A vacancy of N next to interstitial H in β-Si3N4 (space group P63/m) (in its lowest form at each charge) was studied in HSE06 (remark: not checked against measurements), where its minimum eigenvalue of the elastic dipole tensor P(q = +2), electron chemical potential at the VBM (positive for a defect that expands the host) equals -0.6 eV, its P_2 (principal elastic dipole components ordered P_1 ≤ P_2 ≤ P_3, positive = expansive), q = +2, E_F = E_VBM equals 5.6 eV and its most positive principal value of the elastic dipole tensor for charge state +2, Fermi level pinned at the VBM (positive for an expansive defect) equals 9.5 eV.